According to r²SCAN, filled skutterudite LaFe<sub>4</sub>P<sub>12</sub> has a shear modulus of 130 GPa and a Young's modulus of 309 GPa.

At the GGA-PBEsol level, Ba3AgN (space group Pm-3m, #221) shows a shear modulus of 15 GPa and a Young's modulus of 40 GPa.

According to GGA-PBEsol, the rubidium scandium oxide RbSc<sub>15</sub>O<sub>4</sub> (space group P-6m2) has a shear modulus of 46 GPa and a Young's modulus of 113 GPa.

At the r²SCAN level, Mg32Hf4BiN3 (space group P-3m1) shows a shear modulus of 29 GPa and a Young's modulus of 74 GPa.